crystal & symmetry & functional & remark & result \\
\hline
MnFe$_5$Co$_2$ intermetallic & Cmm2 & MEAM (force field) & - & Hill shear modulus 74.90 GPa; isotropic Young's modulus in the Voigt–Reuss–Hill (VRH) scheme 197.3 GPa; ν$_H$ 0.317; polycrystalline longitudinal elastic wave velocity v$_l$ 5.885 km s⁻¹; transverse acoustic velocity v$_T$ in polycrystalline form 3.045 km s⁻¹; elastic Debye temperature θ$_D$ 448.1 K \\
MnPtSe$_3$S & Pm & rev-vdW-DF2 & - & Hill shear modulus 27.35 GPa; isotropic Young's modulus in the Voigt–Reuss–Hill (VRH) scheme 69.02 GPa; max. Γ phonon freq. (computed cell) 301.6 1/cm; maximum site-projected spin moment 2.817 μB; excess enthalpy over a mechanical mixture of P2/m MnPtSe$_4$ and P2/m MnPtS$_4$ 3.700 meV atom⁻¹; ν$_H$ 0.262 \\
Zr$_2$Ti$_2$As$_4$TeSe$_3$ & C2 & PET-OMAD-S (machine-learned potential) & - & Hill shear modulus 60.03 GPa; isotropic Young's modulus in the Voigt–Reuss–Hill (VRH) scheme 147.1 GPa; max. Γ phonon freq. (computed cell) 291.1 1/cm; excess enthalpy over a mechanical mixture of Imm2 ZrTiAs$_2$Te$_2$ and Imm2 ZrTiAs$_2$Se$_2$ 15.59 meV atom⁻¹; ν$_H$ 0.225; polycrystalline longitudinal elastic wave velocity v$_l$ 5.013 km s⁻¹ \\
tungsten vanadium oxide (WVO$_4$) & Pmn2$_1$ & SevenNet-0 (machine-learned potential) & doubtful: it relaxed to a cell whose proportions differ from the given one's by over 8% & Hill shear modulus 52.29 GPa; isotropic Young's modulus in the Voigt–Reuss–Hill (VRH) scheme 140.4 GPa; ν$_H$ 0.342; polycrystalline longitudinal elastic wave velocity v$_l$ 5.526 km s⁻¹; transverse acoustic velocity v$_T$ in polycrystalline form 2.708 km s⁻¹; elastic Debye temperature θ$_D$ 400.0 K \\
Au$_4$SiO$_4$ & P4$_2$/n & SevenNet-l3i5+D3(BJ) (machine-learned potential) & doubtful: it relaxed to a cell whose proportions differ from the given one's by over 8% & Hill shear modulus 19.65 GPa; isotropic Young's modulus in the Voigt–Reuss–Hill (VRH) scheme 55.67 GPa; stiffness matrix element C11 128.6 GPa; stiffness matrix element C12 89.24 GPa; stiffness matrix element C13 109.5 GPa; stiffness matrix element C33 145.9 GPa \\
zirconium molybdenum germanide (Zr$_4$MoGe$_3$) & I4/mcm & PET-OMat-S (machine-learned potential) & - & Hill shear modulus 55.85 GPa; isotropic Young's modulus in the Voigt–Reuss–Hill (VRH) scheme 147.2 GPa; stiffness matrix element C11 242.3 GPa; stiffness matrix element C12 103.1 GPa; stiffness matrix element C13 66.32 GPa; stiffness matrix element C33 254.1 GPa \\
mercury zinc telluride (HgZn$_2$Te$_3$) & Imm2 & Stillinger-Weber (force field) & - & Hill shear modulus 17.77 GPa; isotropic Young's modulus in the Voigt–Reuss–Hill (VRH) scheme 47.48 GPa; ν$_H$ 0.336; polycrystalline longitudinal elastic wave velocity v$_l$ 3.308 km s⁻¹; transverse acoustic velocity v$_T$ in polycrystalline form 1.644 km s⁻¹; elastic Debye temperature θ$_D$ 176.7 K \\
nickel indium tin antimonide (Ni$_6$In$_2$SnSb) & P-6m2 & PET-OMat-S (machine-learned potential) & - & Hill shear modulus 46.26 GPa; isotropic Young's modulus in the Voigt–Reuss–Hill (VRH) scheme 123.2 GPa; stiffness matrix element C11 198.5 GPa; stiffness matrix element C12 130.3 GPa; stiffness matrix element C13 57.78 GPa; stiffness matrix element C33 215.9 GPa \\